Computed values

Q: What does DFT-PBE give for the CuPt-ordered GaInSb₂ (11-20) surface (9.1 Å film)?
A: The mean distance to the nearest neighbour is 2.731 Å, the distance between the film's outermost nuclei is 7.748 Å and the shortest distance between two atoms is 2.676 Å.

Task: estimate the PBE+D3(BJ) result for Pt3TeSe5 in Cm.
Answer: lattice constant a 11.77 Å, lattice constant b 3.824 Å and lattice constant c 8.202 Å

Q: What does PW91 give for the (010) surface of PtNiGe2 in Pmc21 (6.0 Å film)?
A: The work function is 4.56 eV.

Task: estimate the DFT-PBE result for the NbTaHfC₃ (110) surface in I4mm (6.8 Å film).
Answer: surface energy 1.45 J/m2

Task: estimate the DFT-r2SCAN result for the rock-salt SrO (110) surface (3.6 Å film) (remark: doubtful: it includes the strain energy of another functional's geometry).
Answer: surface energy 1.05 J/m2

Task: estimate the DFT-PBE result for PtGe₂ in Pnnm.
Answer: density of states within about 0.2 eV of the Fermi level 0.384 states/eV per atom

Q: What does PET-OMAD-S (machine-learned potential) give for a Ga_Mg center in SnMg₄SiO₈ in F-43m (1 in 8)?
A: The substitution energy is 3.37 eV.

Q: What does DFT-PBE give for Al₃NiFe₂ in P-3m1 (remark: doubtful: it includes the strain energy of another functional's geometry)?
A: The energy of mixing from FeAl and NiAl in the Pm-3m structure is -18.19 meV/atom.